Computed values

crystal	symmetry	theory	V/N [Å3/atom]
monoclinic lanthanum palladium antimonide LaPd3Sb2	#12	r2SCAN	21